Computed values

We ran DFT-PBEsol on Ge5S2Se2Te (space group Cm) and found that its shortest distance between two atoms is 2.510 Å.

When monoclinic Ag5Sn (space group C2/m, #12) is calculated with DFT-r2SCAN, the shortest distance between two atoms is 2.938 Å.

When monoclinic ordered Ga0.4Al0.6N (space group C2/m, #12) is calculated with DFT-HSE06, the shortest distance between two atoms is 2.003 Å.

We ran DFT-r2SCAN on monoclinic Ca2N2S (space group C2/c, #15) and found that its shortest distance between two atoms is 1.241 Å.

We ran DFT-r2SCAN on Sc6O5 (space group C2/m) and found that its shortest distance between two atoms is 2.199 Å.

When La6Co2N (space group C2/m) is calculated with DFT-PBEsol, the shortest distance between two atoms is 2.417 Å.

When monoclinic K2CN2 (space group C2/m, #12) is calculated with DFT-HSE06, the shortest distance between two atoms is 1.232 Å.

We ran DFT-r2SCAN on monoclinic V9Ir (space group C2/m, #12) and found that its shortest distance between two atoms is 2.511 Å.